Simulation summary

Q: What does RPBE//rev-vdW-DF2 give for NH3* → NH2* + H* on Mo(321) already carrying 7.2 × 10¹⁴ Br adatoms/cm² (slab area 1.11 × 10⁻¹⁴ cm² per cell) (remark: not checked against measurements)?
A: The ΔE_rxn (species adsorbed separately) is -0.76 eV.